First-principles data

Formula  Space group  Functional  Result
CsCe2Te6  #38  r²SCAN+rVV10  band centre from the Fermi level (filled shells, Te 5s) -10.66 eV; electrons per atom (filled shells, Te 5p) 4.3; band centre from the Fermi level (filled shells, Te 5p) -2.16 eV
CaLaSb4  #65  r²SCAN+rVV10  band centre from the Fermi level (filled shells, Sb 5p) -2.54 eV
RbNpS3  #221  r²SCAN+rVV10  band centre from the Fermi level (filled shells, S 3p) -2.29 eV
stannous telluride  #63  r²SCAN+rVV10  band centre from the Fermi level (filled shells, Te 5p) -2.86 eV
Y8GeP3Te3  #166  r²SCAN+rVV10  band centre from the Fermi level (filled shells, P 3p) -3.28 eV; electrons per atom (filled shells, Te 5s) 1.6; band centre from the Fermi level (filled shells, Te 5s) -12.35 eV; electrons per atom (filled shells, Te 5p) 4.5; band centre from the Fermi level (filled shells, Te 5p) -3.97 eV
ordered YAs0.5P0.5  #123  r2SCAN  band centre from the Fermi level (filled shells, P 3p) -2.20 eV
AgSb6Te10  #166  r²SCAN+rVV10  band centre from the Fermi level (filled shells, Te 5s) -11.21 eV; electrons per atom (filled shells, Te 5p) 4.3; band centre from the Fermi level (filled shells, Te 5p) -2.74 eV
La3MnSe6  #36  r²SCAN+rVV10  band centre from the Fermi level (filled shells, Se 4p) -1.95 eV
HfTi3In2C2  #156  r2SCAN  band centre from the Fermi level (filled shells, In 5p) -2.73 eV; electrons per atom (filled shells, C 2p) 3.4; band centre from the Fermi level (filled shells, C 2p) -3.50 eV
Cu2HgSnTe2Se2  #42  r²SCAN+rVV10  band centre from the Fermi level (filled shells, Se 4p) -3.70 eV
GaTi2S4  #227  r2SCAN  band centre from the Fermi level (filled shells, S 3p) -4.53 eV
La4GePSe2  #10  r²SCAN+rVV10  band centre from the Fermi level (filled shells, Ge 4p) -1.28 eV; electrons per atom (filled shells, P 3p) 3.8; band centre from the Fermi level (filled shells, P 3p) -2.47 eV; electrons per atom (filled shells, Se 4p) 4.5; band centre from the Fermi level (filled shells, Se 4p) -3.98 eV
Y6BiS4  #63  r2SCAN  band centre from the Fermi level (filled shells, S 3p) -5.46 eV
Y2InAs  #63  r²SCAN+rVV10  band centre from the Fermi level (filled shells, As 4s) -10.73 eV; electrons per atom (filled shells, As 4p) 4.0; band centre from the Fermi level (filled shells, As 4p) -2.68 eV
Li3Cr2PaTe6  C2/m  r²SCAN+rVV10  band centre from the Fermi level (filled shells, Te 5s) -11.44 eV; electrons per atom (filled shells, Te 5p) 4.6; band centre from the Fermi level (filled shells, Te 5p) -3.08 eV
Na2Pu2TiSe6  #12  r²SCAN+rVV10  band centre from the Fermi level (filled shells, Se 4p) -2.91 eV
Li3CrPu3S8  #166  r2SCAN  band centre from the Fermi level (filled shells, S 3p) -2.90 eV
SrLaPd2P2  P-3m1  r2SCAN  band centre from the Fermi level (filled shells, P 3p) -2.89 eV
Mn2SnS4  #10  r2SCAN  band centre from the Fermi level (filled shells, S 3p) -3.45 eV
LiNiUS3  #11  r2SCAN  band centre from the Fermi level (filled shells, S 3p) -3.56 eV
PdSn4S3  #6  r²SCAN+rVV10  band centre from the Fermi level (filled shells, S 3p) -3.69 eV
Hf4Ti2C3P3  #15  r2SCAN  band centre from the Fermi level (filled shells, P 3p) -3.35 eV
La6As3PS2  C2/m  r²SCAN+rVV10  band centre from the Fermi level (filled shells, As 4p) -2.39 eV; electrons per atom (filled shells, P 3p) 3.8; band centre from the Fermi level (filled shells, P 3p) -2.46 eV; electrons per atom (filled shells, S 3p) 4.6; band centre from the Fermi level (filled shells, S 3p) -4.35 eV
Ag6NpCl12  #148  r²SCAN+U  band centre from the Fermi level (filled shells, Cl 3p) -2.90 eV